Calculated properties

When NMe3 adsorbed on bare Cu(111) (non-dissociative adsorption, θ = 1.14 nm⁻²) is calculated with r2SCAN+rVV10, the net QTAIM charge of the adsorbate is 0.04 e and the Δφ upon adsorption is -1.21 eV.
When CH$_3$N(CH$_3$)CHC(CH$_3$)O/δ-Ni$_2$Si(100) (Ni-terminated, axes b < a < c) is calculated with rev-vdW-DF2, the net atoms-in-molecules (AIM) charge of the adsorbate is -0.80 e, the work function change upon adsorption at one adsorbate per 1.05 nm² is -1.01 eV and the largest harmonic frequency of the adsorbed species is 3060 cm^-1.
When CH$_3$ on Al/Ni-terminated NiAl(110) with 7.5 preadsorbed Cl atoms/nm² (periodic surface cell of 0.94 square nanometres) is calculated with rev-vdW-DF2, the net atoms-in-molecules (AIM) charge of the adsorbate is -0.37 e, the work function shift upon adsorption is -0.11 eV and the largest harmonic frequency of the adsorbed species is 3010 cm^-1.
We ran rev-vdW-DF2 on Ta(CH$_3$O)$_4$ adsorbed on the N termination of epsilon-TaN(10$\bar{1}$1) and found that its net atoms-in-molecules (AIM) charge of the adsorbate is -0.57 e, its work function change upon adsorption at one adsorbate per 1.12 nm² is -1.10 eV and its largest harmonic frequency of the adsorbed species is 3020 cm^-1.
When CHCC adsorbed on Ni(111) is calculated with rev-vdW-DF2, the net atoms-in-molecules (AIM) charge of the adsorbate is -0.79 e, the work function change upon adsorption at one adsorbate per 0.85 nm² is -0.25 eV and the largest harmonic frequency of the adsorbed species is 3033 cm^-1.
When Nb(N(CH$_3$)$_2$)3 on Si-terminated NbSi$_2$(10$\bar{1}$2) is calculated with rev-vdW-DF2, the net atoms-in-molecules (AIM) charge of the adsorbate is -0.44 e, the work function change upon adsorption at one adsorbate per 2.05 nm² is -0.93 eV and the largest harmonic frequency of the adsorbed species is 3019 cm^-1.
We ran rev-vdW-DF2 on SiOC(CH$_3$)(CHC(CH$_3$)(O)) adsorbed on Si-terminated NiSi$_2$(111) and found that its net atoms-in-molecules (AIM) charge of the adsorbate is -1.19 e, its work function change upon adsorption at one adsorbate per 1.15 nm² is -0.19 eV and its largest harmonic frequency of the adsorbed species is 3059 cm^-1.
When EtI adsorbed on Si(100)-(2×1), with one OH and one H on each dimer, and every OH on the same side of the row (non-dissociative adsorption, θ = 0.85 nm⁻²) is calculated with r2SCAN+rVV10, the net QTAIM charge of the adsorbate is 0.05 e and the vacuum energy level shift on adsorption is -0.19 eV.
When EtI adsorbed on α-cristobalite SiO2(101) with 4.9 single silanols per nm² (non-dissociative adsorption, θ = 0.61 nm⁻²) is calculated with r2SCAN+rVV10, the net QTAIM charge of the adsorbate is 0.05 e and the vacuum energy level shift on adsorption is -0.05 eV.
When SiH3(NMe2) adsorbed on hydroxylated bixbyite Y2O3(111), with 3.1 bridging OH per nm² (non-dissociative adsorption, θ = 0.52 nm⁻²) is calculated with r2SCAN+rVV10, the net QTAIM charge of the adsorbate is 0.02 e and the vacuum energy level shift on adsorption is 0.31 eV.
When the CH$_3$N(C)CH$_2$ adsorbate on Rh(111) is calculated with rev-vdW-DF2, the net atoms-in-molecules (AIM) charge of the adsorbate is -0.27 e, the work function change upon adsorption at one adsorbate per 1.01 nm² is -0.94 eV and the largest harmonic frequency of the adsorbed species is 3045 cm^-1.
When SiCl2SiCl3 adsorbed on Ni/Si-terminated NiSi(111) is calculated with rev-vdW-DF2, the net atoms-in-molecules (AIM) charge of the adsorbate is -0.26 e, the work function change upon adsorption at one adsorbate per 1.16 nm² is 0.29 eV and the largest harmonic frequency of the adsorbed species is 569 cm^-1.
We ran r2SCAN+rVV10 on tricarbonyl(1,3-cyclohexadiene)ruthenium adsorbed on W(110), with half a layer of O in threefold hollows (2×1) (non-dissociative adsorption, θ = 0.88 nm⁻²) (remark: a bond of the surface opens) and found that its net QTAIM charge of the adsorbate is -1.43 e and its Δφ upon adsorption is -1.01 eV.
When HNEtMe adsorbed on bare Ge(100), with buckled dimers (p(2×2)) (non-dissociative adsorption, θ = 0.78 nm⁻²) is calculated with r2SCAN+rVV10, the net QTAIM charge of the adsorbate is 0.12 e and the vacuum energy level shift on adsorption is -0.89 eV.
When SiBr4 adsorbed on a free monolayer of MoS2 (coverage 0.72 per nm², intact) is calculated with r2SCAN+rVV10, the net QTAIM charge of the adsorbate is 0.01 e and the vacuum energy level shift on adsorption is -0.07 eV.
We ran rev-vdW-DF2 on Al(CH3)3F adsorbed on Mo(110) (remark: some starts fell apart, so it may be short-lived) and found that its net atoms-in-molecules (AIM) charge of the adsorbate is -0.71 e, its work function change upon adsorption at one adsorbate per 1.12 nm² is -0.23 eV and its largest harmonic frequency of the adsorbed species is 3001 cm^-1.
When Mo(NH2)Cl4 adsorbed on Mo/N-terminated β-Mo2N(001) is calculated with rev-vdW-DF2, the net atoms-in-molecules (AIM) charge of the adsorbate is -1.27 e, the work function change upon adsorption at one adsorbate per 1.08 nm² is 1.15 eV and the largest harmonic frequency of the adsorbed species is 3405 cm^-1.
When CO adsorbed on aminated monoclinic HfO2(001), with 3.8 bridging NH2 and 3.8 bridging OH per nm² (coverage 0.95 per nm², intact) is calculated with r2SCAN+rVV10 (remark: the surface is metastable, as it has a lower form), the net QTAIM charge of the adsorbate is -0.04 e and the vacuum energy level shift on adsorption is -0.09 eV.
We ran r2SCAN+rVV10 on CHF3 adsorbed on bare amorphous InGaZnO4 (coverage 0.86 per nm², intact) (remark: one small patch, and a learned potential made the glass) and found that its net QTAIM charge of the adsorbate is -0.02 e and its vacuum energy level shift on adsorption is -0.13 eV.
We ran r2SCAN+rVV10 on AlEt2Cl adsorbed on hydroxylated α-Al2O3(0001), with 15.3 bridging OH per nm² (non-dissociative adsorption, θ = 0.73 nm⁻²) and found that its net QTAIM charge of the adsorbate is 0.05 e and its vacuum energy level shift on adsorption is 0.90 eV.
When SiClI$_2$ adsorbed on the Si/Ti termination of Ti$_5$Si$_3$(0001) is calculated with rev-vdW-DF2 (remark: the program warned about an electronic state; some starts fell apart, so it may be short-lived), the net atoms-in-molecules (AIM) charge of the adsorbate is -0.92 e, the work function change upon adsorption at one adsorbate per 1.44 nm² is -0.01 eV and the largest harmonic frequency of the adsorbed species is 396 cm^-1.
When Hf(N(CH3)2)4(NH) adsorbed on Hf/N-terminated HfN(100) is calculated with rev-vdW-DF2 (remark: the program warned about an electronic state), the net atoms-in-molecules (AIM) charge of the adsorbate is -1.50 e, the work function change upon adsorption at one adsorbate per 1.54 nm² is 0.03 eV and the largest harmonic frequency of the adsorbed species is 3397 cm^-1.
When SiHF adsorbed on Si-terminated hexagonal MoSi2(10-11) is calculated with rev-vdW-DF2, the net atoms-in-molecules (AIM) charge of the adsorbate is -0.02 e, the work function change upon adsorption at one adsorbate per 1.07 nm² is 0.12 eV and the largest harmonic frequency of the adsorbed species is 2109 cm^-1.
We ran rev-vdW-DF2 on Co(PF$_3$)$_2$ adsorbed on the (111) facet of CoSi$_2$ with Si as the terminating layer and found that its net atoms-in-molecules (AIM) charge of the adsorbate is -0.17 e, its work function change upon adsorption at one adsorbate per 1.12 nm² is 0.13 eV and its largest harmonic frequency of the adsorbed species is 846 cm^-1.
We ran r2SCAN+rVV10 on an otherwise clean Pd(111) slab with adsorbed Hf(N(CH3)2)4 (non-dissociative adsorption, θ = 0.95 nm⁻²) and found that its net QTAIM charge of the adsorbate is 0.48 e and its Δφ upon adsorption is -1.54 eV.
When acetic acid adsorbed on 4H-SiC(0001), with one H on each top Si atom (non-dissociative adsorption, θ = 1.02 nm⁻²) is calculated with r2SCAN+rVV10, the net QTAIM charge of the adsorbate is -0.01 e and the vacuum energy level shift on adsorption is -0.13 eV.
When H$_2$S adsorbed on the clean Ta(110) surface (non-dissociative adsorption, θ = 0.81 nm⁻²) is calculated with r2SCAN+rVV10 (remark: at best metastable, as a reacted form is lower in r2SCAN+rVV10), the net QTAIM charge of the adsorbate is -0.34 e and the Δφ upon adsorption is -0.58 eV.
When atomic N adsorbed on Ru(0001) precovered with 1.3 PhEt per nm² (1.59 nm² cell, PhEt: ethylbenzene) is calculated with rev-vdW-DF2, the net atoms-in-molecules (AIM) charge of the adsorbate is -0.89 e, the work function shift upon adsorption is 0.02 eV and the largest harmonic frequency of the adsorbed species is 540 cm^-1.
We ran r2SCAN+rVV10 on CF2 adsorbed on hydroxylated bixbyite In2O3(111), with 3.4 bridging OH per nm² (coverage 0.56 per nm², intact) (remark: electrons probably enter the slab's conduction band, so it's sensitive to the cell and method; a lower structure may have been missed; a bond of the surface opens) and found that its net QTAIM charge of the adsorbate is 1.03 e and its vacuum energy level shift on adsorption is -0.16 eV.
We ran r2SCAN+rVV10 on SiH2(NHtBu)2 adsorbed on β-Si3N4(0001) with 6.0 F and 6.0 NH per nm² (non-dissociative adsorption, θ = 0.67 nm⁻²) and found that its net QTAIM charge of the adsorbate is 0.07 e and its vacuum energy level shift on adsorption is -0.33 eV.
When OSiO adsorbed on the Al/Sc termination of Al$_3$Sc(111) is calculated with rev-vdW-DF2, the net atoms-in-molecules (AIM) charge of the adsorbate is -2.37 e, the work function change upon adsorption at one adsorbate per 1.16 nm² is -0.03 eV and the largest harmonic frequency of the adsorbed species is 567 cm^-1.
When benzene adsorbed on bare C54-TiSi2(001) (non-dissociative adsorption, θ = 0.64 nm⁻²) is calculated with r2SCAN+rVV10 (remark: the thin slab distorts; the surface is metastable, as it has a lower form), the net QTAIM charge of the adsorbate is -0.05 e and the Δφ upon adsorption is -0.31 eV.